Computed values

Si dangling bond back-bonded to three Si atoms near the SiO$_2$/Si(001) interface (model 3), 0.8 Å into the Si from interface 2, total charge 0, reaction: Si• + H2 → Si-H + H by r²SCAN (remark: one path at one site in one model; a doubtful saddle; no saddle lies above both ends; the same calculation in HSE06 missed its lab check) -> ΔE‡ (forward) 1.09 eV
SiO$_2$ on Si$_{0.75}$Ge$_{0.25}$(110) coherently strained to Si, Si dangling bond (backed by three Si, a centre of the Pb family) near the interface, 0.9 Å into the Si0.75Ge0.25 from interface 1, total charge 0, reaction: Si• + H2 → Si-H + H by RPBE (remark: one path at one site in one model; the released atom ends up bonded, not free; the reactants have a lower arrangement; the same calculation in HSE06 missed its lab check) -> ΔE‡ (forward) 0.72 eV
ordinary carbon-carbon bond near the boundary between SiO$_2$ and the polar faces of the 4H polytype of SiC (model 4), 1.1 Å into the 4H-SiC from interface 1, the Si face, (0001), of 4H-SiC against SiO2, total charge 0, reaction: C-C + NH3 → C-NH2 + H-C by HISS (remark: one path at one site in one model; not checked against measurements) -> ΔE‡ (forward) 3.41 eV, reverse barrier 2.30 eV, reaction energy 1.11 eV